Crystal	Space group	System	Method	Remark	Result
Pd_5 on ML 1T-HfS2	-	unreacted with the surface	r²SCAN+rVV10	this method missed its lab check	heaped or upright form energy, taken relative to the flat-lying form 1.19 eV
a free-standing (100) film of 6 cation layers cut from monoclinic (P21/c) Hf0.5Zr0.5O2	-	Hf and Zr in alternate planes, with 1 × (O replaced by 2 F) on each face per 27 Å² cell	r²SCAN+rVV10	not checked against measurements	avg. bond length (cation layer no. 1 from the surface, top/bottom avg.) 2.071 Å; avg. bond length (cation layer no. 2 from the surface, top/bottom avg.) 2.133 Å; avg. bond length (cation layer no. 3 from the surface, top/bottom avg.) 2.135 Å
α-cristobalite SiO2(101) with 4.9 single Si-OH groups per nm²	-	reaction O-InMe(dmp)* + O3 → O-In(dmp)(OOOMe)* (oxidant's insertion; following O-H* + InMe2(dmp) → O-InMe(dmp)* + CH4; the grafted In is bonded to one O of the surface; dmp = 3-dimethylaminopropyl), 1.63 nm² simulation cell	RPBE//r²SCAN+rVV10	not checked against measurements; an electron probably moves on adsorption; the surface has already gained unpaired spins	E_ads before reaction (negative = bound) 0.17 eV
amorphous multicomponent oxide with In, Ga and Zn cations in a mole ratio of 1:4:1	-	O atom (bonded to 1 In, 1 Ga and 1 Zn; 2.95 Å from the defect) at interstitial H (charge -1; as H on metal; nearest metals In at 1.9 Å, In at 2.1 Å, Ga at 2.8 Å, In at 3.0 Å and Ga at 3.0 Å)	r²SCAN	not checked against measurements; a learned potential made the glass; usually not the lowest form at this charge; without the cell's charged background, about 0.2 eV higher per unit of positive charge; with the core hole its sign may differ	O 1s XPS binding energy shift (initial-state approximation) referenced to the mean of all O sites in the defect-free film -0.26 eV; initial-state oxygen 1s core-electron binding energy minus that of the same atom without the defect -0.10 eV
H diffusion along the coincidence interface of Rh(111) with bcc Ta(110)	-	6:5 coincidence cell, rotation angle 19.5°, Ta strained by -0.4% and -2.4%	RPBE	the same calculation in r2SCAN missed its lab check; an idealized interface; metastable, as the host can rebuild around the defect	energy difference between substitutional H and the most stable state of H there 1.00 eV
monoclinic HfO2	P21/c	Sc on Hf's site next to Ta on Hf's site, charge +1, spin 1/2, about C1 symmetry, nucleus: Hf with 7 O at 2.04 to 2.21 Å, 2.14 Å from the atom with the most spin	HSE06	the isotropic part lacks core polarization	isotropic component of the ¹⁷⁷Hf hyperfine tensor -18.9 MHz; axial part (A∥ − A_iso)/2 of the ¹⁷⁷Hf hyperfine tensor -0.80 MHz
amorphous Ga-Zn-O with Ga:Zn = 2:1	-	O atom (bonded to 1 Ga and 2 Zn; 3.52 Å from the defect) at interstitial H (charge -1; as H on metal; nearest metals Zn at 1.6 Å, Ga at 1.8 Å, Ga at 2.9 Å, Zn at 3.1 Å and Zn at 3.2 Å)	r²SCAN	not checked against measurements; a learned potential made the glass; usually not the lowest form at this charge; without the cell's charged background, about 0.2 eV higher per unit of positive charge; with the core hole its sign may differ	O 1s XPS binding energy shift (initial-state approximation) referenced to the mean of all O sites in the defect-free film -1.06 eV; initial-state oxygen 1s core-electron binding energy minus that of the same atom without the defect 0.04 eV
amorphous Ga-Zn-O with Ga:Zn = 1:2	-	O atom (bonded to 2 Ga and 1 Zn; 3.28 Å from the defect) at interstitial H (charge -1; as a hydroxyl; nearest metals Ga at 2.3 Å, Zn at 2.4 Å, Zn at 2.6 Å, Zn at 2.7 Å and Zn at 3.0 Å)	HSE06 on r²SCAN geometries	such values missed their lab check; a learned potential made the glass; metals trap two of the electrons, and in HSE06 such forms are almost never as stable as charge +1; includes a lasting rearrangement of the glass	¹⁷O quadrupolar coupling constant C_Q 4.82 MHz
a Ga dangling bond (backed by three N) near the interface of HfO2 on GaN(0001)	-	0.7 Å into the GaN from interface 1, the Ga face, (0001), of GaN against HfO2, total charge 0, reaction: Ga-H → bare Ga + H on a nearby anion	r²SCAN	one path at one site in one model; the products have a lower arrangement; not checked against measurements	Ea,rev 0.08 eV; reaction energy 2.02 eV
initially bare Ag(100), after adsorbing 18.1 F per nm²	-	1.33 nm² cell	r²SCAN+rVV10	a rebuilt layer, which a real surface needn't reach; from a provisional projection	ICOHP averaged over the bonds from added F to its Ag neighbours (6 bonded, one or more over 0.6 Å higher than the F) -0.46 eV; average ICOBI(F–Ag) (added F bound to 6 Ag, one or more of which sit over 0.6 Å above it) 0.06
clean rutile GeO2(110)	-	ordered monolayer of the sulfonic acid C10H5F17O3S (R-SO3H → RSO3* + H*, R = 1H,1H,2H,2H-perfluorodecyl, H* on a surface anion)	optB88-vdW on rev-vdW-DF2 geometries	this kind of calculation missed its lab check; sensitive to the slab's thickness	optimal packing density among 2.24, 2.8 and 3.74 (lowest energy per molecule) 2.80 molecules/nm²
TiAlN2	I4_1/amd	Fe_N defect, atomically ordered alloy	r²SCAN	-	Fe Bader charge -1.71 e; μ(Fe) 0 μB; Ω_rel 10.6 Å^3; closest Fe-Ti contact 2.08 Å; closest Fe-Al contact 2.12 Å; closest Fe-N contact 2.30 Å